Computed values

| crystal | space group | theory | bulk modulus [GPa] | experiment |
|---|---|---|---|---|
| MgCu2 | Fd-3m | DFT (PBE) | 93 | bulk modulus 87.99 GPa (298 K, adiabatic) |